1. RaSrTa₂O₇ [#71]: r2SCAN distance to the next valence band 0.01 eV
2. NdDy₃S₆ [#11]: r2SCAN distance to the next valence band 0.34 eV
3. SrBiGaO5 [C2/c]: r2SCAN distance to the next valence band 0.10 eV
4. Mg3Nb6O11 [P-3m1]: r2SCAN distance to the next valence band 0.00 eV
5. KCuSc₂S₄ [#63]: r2SCAN distance to the next valence band 0.10 eV
6. Ba₃Pb₂Cl₁₀ [#166]: r2SCAN+rVV10 distance to the next valence band 0.20 eV
7. BaSCl [#71]: r2SCAN+rVV10 distance to the next valence band 0.01 eV
8. Ag₂GaAlO₄ [#82]: r2SCAN distance to the next valence band 0.07 eV